HSE06 hybrid DFT run on ordered CdSe0.75Te0.25 (Amm2), neutral Se vacancy (site 2 of 2), supercell size: 32 atoms, reference: pure elements (remark: doubtful: it includes the strain energy of another functional's geometry) finished: E_f = 2.9 eV
optB86b-vdW run on Ta4AlC3 (P63/mmc), Au substituting for Al, 25% Au finished: N(E) within ~0.4 eV of EF = 0.320 states/eV per atom
HSE06 hybrid DFT run on (0001) Y4Ir2Pd surface (R-3m), 15.6 Å slab finished: calculated VBM–CBM gap = 0.0 eV
DFT (PBEsol) run on AuIn2 (Fm-3m), Ru-on-In substitution, dopant: Ru, 25% finished: N(E) within ~0.4 eV of EF = 0.709 states/eV per atom
PET-OMat-S (machine-learned potential) run on (100) LaRu2Ge2 surface (I4/mmm), 4.3 Å slab finished: surface formation energy = 1.5 J/m^2
HSE12s run on (111) Tl2PtCl6 surface (Fm-3m), 5.6 Å slab finished: E_vac − E_CBM = 4.4 eV
HSE06 hybrid DFT run on rutile VO2, Br-on-O substitution, 1 of 16 replaced finished: M_tot per cell = 9 Bohr magnetons, maximum spin magnetic moment on a single atom = 1.152 Bohr magnetons
HSE12s+SOC run on Bi2AsS (R-3m) finished: N(E) within ~0.2 eV of EF = 0.378 states/eV per atom, average vF = 8.565 10⁵ m/s
HISS run on UAsTe (P4/nmm), Bi-on-Te substitution, 1 of 8 replaced (remark: doubtful: the cells may be in different spin or electronic states, so their differences needn't come from the stated change) finished: M_tot per cell = 19.23 Bohr magnetons, maximum spin magnetic moment on a single atom = 2.606 Bohr magnetons
MS0 run on Co2Zr3Si4 (C2/m), Hf-on-Zr substitution (8-fold site), dopant: Hf, 16.7% finished: N(E) within ~0.4 eV of EF = 0.555 states/eV per atom
r2SCAN meta-GGA run on Sr4AlGaTe8 (Pm) finished: average bond length from Ga to its 4 closest atoms = 2.621 angstrom, average bond length from Al to its 4 closest atoms = 2.610 angstrom
PET-OMAD-S (machine-learned potential) run on Y3AuAl3Ge2 (P31m), Sr-on-Y substitution, 1 of 9 replaced finished: substitution energy E_sub = 0.8 eV